DFT results

We ran r²SCAN on SrZnO2 [Pna21] and found that its static dielectric constant is 9.1. When rocksalt MgS is calculated with r²SCAN, the static dielectric constant is 14.5. When it is measured, the static permittivity is 11 (rock salt).